First-principles data

Q: What does PBEsol ΔSCF on r2SCAN+rVV10 geometries give for a surface Ge atom (bonded to H and 3 Ge; 0.4 Å below the adsorbate-free surface's top heavy atom) beside the adsorbed product of the step NH3 → NH2* + H* (NH3 dissociates at a bond to H) on adsorbate-free Ge(100) with buckled Ge-Ge dimers in a p(2×2) arrangement (at a coverage of 0.78/nm²) (remark: a 3p hole stands in for the 3d one; the product may have lower forms)?
A: The Ge 3d5/2 binding energy (referenced to the vacuum level of the adsorbate-free surface, calibrated to one measured line) is 33.93 eV and the Ge 3d5/2 chemical shift referenced to the substrate's own Ge 3d5/2 line is 0.11 eV.